According to transition-state theory on r²SCAN+rVV10, MoO2Br2 adsorbed on a full inhibitor layer of aniline (bound by aniline + OH* → C6H6N* + H2O; 4.5 per nm²), less one molecule per cell, on non-crystalline Al2O3 with 7.2 surface OH groups per square nanometer (1.11 nm² supercell) (remark: not checked against measurements; one patch of a glass that a learned potential made; the slab has a lower form; with estimated vibrations) has an Arrhenius activation energy for molecular desorption (400 °C) of 0.75 eV, a log10 of the pre-exponential factor for molecular desorption in s⁻¹ at 400 °C of 18.0, a log10 of the first-order rate constant for molecular desorption in s⁻¹ at 250 °C of 10.8 and a log10 of the first-order rate constant for molecular desorption in s⁻¹ at 400 °C of 12.4.